Calculated properties

orthorhombic ordered Cd0.5Zn0.5CuO2 (No. 65)
functional: LDA
cell volume per atom: 10 Å3/atom

tetragonal Ba5Bi2OTe (No. 123)
functional: r2SCAN
cell volume per atom: 40 Å3/atom